Calculated properties

1. BaPb2As2 (P-3m1, #164): r2SCAN+rVV10 theoretical least direct gap 0.11 eV
2. RbGaO2 (I-42d): r2SCAN static dielectric constant 8.9